{"compound": "Cu₃WO₆", "space_group": "Pa-3, No. 205", "method": "r²SCAN", "conduction-band effective mass [mₑ]": 8.60}